With PBE+D4, we obtain for a (11$\bar{2}$0)-oriented film of CaKCO$_{3}$F (≈8 Å thick, O → S substitution at the outermost O sites) a conduction band minimum below the vacuum level of 2.14 eV.
Calculations on orthorhombic FeS$_{2}$ (001) (d$_{slab}$ = 5.1 Å) with HSE06 hybrid DFT (remark: doubtful: the k-mesh, or the interpolation on it, may be too coarse) yield a conduction band minimum below the vacuum level of 5.02 eV.
Calculations on LiBO$_{2}$ (110) in I$\bar{4}$2d (d$_{slab}$ = 8.9 Å) with PBEsol+D3 yield a conduction band minimum below the vacuum level of 0.56 eV.
With r2SCAN meta-GGA, we obtain for a freestanding sheet of ZrHf$_{2}$Se$_{6}$ a conduction band minimum below the vacuum level of 5.03 eV.